We ran r2SCAN + SOC on mobile electrons in cubic scandium oxide and found that its Seebeck coefficient at 300 K (doping 1e+18 per cm³) is -510 μV/K, its Seebeck coefficient at 300 K (doping 1e+19 per cm³) is -314 μV/K, its Seebeck coefficient at 300 K (doping 1e+20 per cm³) is -136 μV/K and its Seebeck coefficient at 300 K (doping 1e+21 per cm³) is -37 μV/K. We ran r2SCAN + SOC on cubic germanium selenide (remark: The undoped crystal's own electrons and holes change the coefficient by 10 μV/K or more up to 10¹⁸ per cm³ at 300 K, up to 10¹⁹ at 600 K and up to 10¹⁹ at 900 K, and the second set's often at heavier doping and lower temperature too. Those values hang on the gap, and on giving electrons and holes the same relaxation time. r2SCAN usually makes a gap too narrow. HSE06 gives these bands a gap of 0.14 eV) and found that its undoped Seebeck coefficient (300 K) is 58 μV/K, its undoped Seebeck coefficient (600 K) is 41 μV/K and its undoped Seebeck coefficient (900 K) is 28 μV/K. We ran r2SCAN + SOC on holes in CuGa3As2Te2 (P-4m2) (remark: The undoped crystal's own electrons and holes change the coefficient by 10 μV/K or more up to 10¹⁹ per cm³ at 600 K and up to 10¹⁹ at 900 K, and the second set's often at heavier doping and lower temperature too. Those values, of which some even have their sign reversed, hang on the gap, and on giving electrons and holes the same relaxation time. r2SCAN usually makes a gap too narrow. HSE06 gives these bands a gap of 0.80 eV) and found that its Seebeck coefficient at 900 K (doping 1e+18 per cm³) is -146 μV/K, its Seebeck coefficient at 900 K (doping 1e+19 per cm³) is 117 μV/K, its Seebeck coefficient at 900 K (doping 1e+20 per cm³) is 265 μV/K and its Seebeck coefficient at 900 K (doping 1e+21 per cm³) is 125 μV/K. We ran r2SCAN+U + SOC on holes in BaNiO2 (Cmcm) and found that its Seebeck coefficient at 300 K (doping 1e+18 per cm³) is 648 μV/K, its Seebeck coefficient at 300 K (doping 1e+19 per cm³) is 451 μV/K, its Seebeck coefficient at 300 K (doping 1e+20 per cm³) is 260 μV/K and its Seebeck coefficient at 300 K (doping 1e+21 per cm³) is 105 μV/K. We ran r2SCAN meta-GGA on Sr7Ru4O19 (C2/m) (at a temperature of 300 K) and found that its frequency below which heat is carried in 100 nm grains (50%) is 58 cm-1 and its frequency below which heat is carried in 100 nm grains (90%) is 280 cm-1. When RbUO3 (Pm-3m) is calculated with HSE06 hybrid DFT, the electronic permittivity is 4.26, the refractive index is 2.06, the birefringence is 0.000, the reflectance below the gap is 0.121 and the electronic polarisability is 10.1 Å³ per formula unit. We ran r2SCAN and r2SCAN+rVV10 on Ca3In2As4 (Pnnm) and found that its static dielectric constant is 19.3. When Mg2SnSiAs4 (I-4) is calculated with r2SCAN and r2SCAN+rVV10 (remark: signs depend on the cell's orientation), the ions' part of the Pockels coefficient (r63) is -0.54 pm/V, the ions' part of the Pockels coefficient (r41) is -0.41 pm/V, the ions' part of the Pockels coefficient (r51) is 0.00 pm/V and the ions' part of the Pockels coefficient (r13) is -0.16 pm/V. When mobile electrons in SrThBr6 (Pmma) is calculated with r2SCAN + SOC (remark: The electrons are so heavy that they may hop rather than move in bands, which the calculation assumes), the highest power factor over relaxation time (300 K) is 2.4 ×10¹⁰ W/(m K² s), the highest power factor over relaxation time (600 K) is 2.1 ×10¹⁰ W/(m K² s) and the highest power factor over relaxation time (900 K) is 2.1 ×10¹⁰ W/(m K² s). We ran r2SCAN+rVV10 on Rb2MnSe2 (Ibam) and found that its isochoric specific heat at 298 K is 0.315 J/(g K). When Mg2InSbO6 (R3) is calculated with r2SCAN meta-GGA, the elastic constant (C15) is -4.8 GPa. When SrZnO2 (P3121) is calculated with r2SCAN meta-GGA, the largest Pockels coefficient is 3.09 pm/V, the largest n3r is 21.4 pm/V and the largest n3r over the permittivity along the field is 1.41 pm/V. When NaPF6 (Fm-3m) is calculated with r2SCAN meta-GGA (remark: has imaginary modes), the most imaginary phonon frequency is -40 cm-1, the highest phonon frequency is 918 cm-1 and the highest longitudinal phonon frequency at gamma is 918 cm-1. When Co2GeS4 (Fd-3m) (at 600 K) is calculated with r2SCAN meta-GGA, the frequency below which heat is carried in 100 nm grains (50%) is 86 cm-1 and the frequency below which heat is carried in 100 nm grains (90%) is 199 cm-1. When holes in BeZnSn2As4 (I-4) is calculated with r2SCAN + SOC (remark: The undoped crystal's own electrons and holes change the coefficient by 10 μV/K or more up to 10¹⁸ per cm³ at 900 K, and the second set's often at heavier doping and lower temperature too. Those values hang on the gap, and on giving electrons and holes the same relaxation time. r2SCAN usually makes a gap too narrow. HSE06 gives these bands a gap of 1.09 eV), the highest power factor over relaxation time (300 K) is 8.2 ×10¹⁰ W/(m K² s), the highest power factor over relaxation time (600 K) is 30 ×10¹⁰ W/(m K² s) and the highest power factor over relaxation time (900 K) is 59 ×10¹⁰ W/(m K² s). We ran r2SCAN meta-GGA on alpha-samarium(III) sulfide (at a temperature of 300 K) and found that its median speed (heat carriers along the best direction) is 1.7 km/s and its median lifetime (heat carriers along the best direction) is 7.3 ps. When Cu2CdGeTe2S2 (Fmm2) is calculated with HSE06 + SOC, the undoped Seebeck coefficient (a, 600 K) is 24 μV/K, the undoped Seebeck coefficient (a, 900 K) is 33 μV/K, the undoped Seebeck coefficient (b, 600 K) is -639 μV/K, the undoped Seebeck coefficient (b, 900 K) is -460 μV/K, the undoped Seebeck coefficient (c, 600 K) is -460 μV/K and the undoped Seebeck coefficient (c, 900 K) is -348 μV/K. We ran r2SCAN meta-GGA on Zn2(SO3)(SO4) (P-1) (at a temperature of 300 K) and found that its frequency below which heat is carried (50%) is 45 cm-1 and its frequency below which heat is carried (90%) is 209 cm-1. When MgNi2AsO6 (P1) (at 600 K) is calculated with r2SCAN+U, the frequency below which heat is carried in 100 nm grains (50%) is 112 cm-1 and the frequency below which heat is carried in 100 nm grains (90%) is 247 cm-1. We ran PBEsol+U on Ca4IrO6 (R-3c) and found that its electronic permittivity is 7.82, its ionic permittivity is 11.4, its refractive index is 2.80, its birefringence is 0.341, its reflectance below the gap is 0.224 and its electronic polarisability is 22.8 Å³ per formula unit. We ran r2SCAN meta-GGA on AgZn3(CO3)4 (C2) (at 300 K) and found that its cubic forces at classical thermal displacements percent of harmonic is 13, its four phonon percent of heat carrying phonons scattering is 10 and its tunnelling percent of conductivity is 21. We ran r2SCAN meta-GGA on Sc3Ni2Si3 (Cmcm) and found that its mean on site force constant (Sc) is 125 N/m, its mean on site force constant (Ni) is 127 N/m and its mean on site force constant (Si) is 159 N/m. We ran r2SCAN+rVV10 on CdGaSbTe (R3m) (at a temperature of 600 K) and found that its lattice thermal conductivity is 2.8 W/(m K), its isotopically pure lattice thermal conductivity is 2.9 W/(m K), its lattice thermal conductivity in 100 nm grains is 2.0 W/(m K), its lattice thermal diffusivity is 2.2 mm²/s, its isochoric heat capacity is 1.31 MJ/(m³ K) and its heat capacity weighted anharmonic linewidth percent of frequency is 3.2. We ran r2SCAN meta-GGA on RbNbB2O6 (Pmn21) and found that its theoretical band gap is 3.82 eV.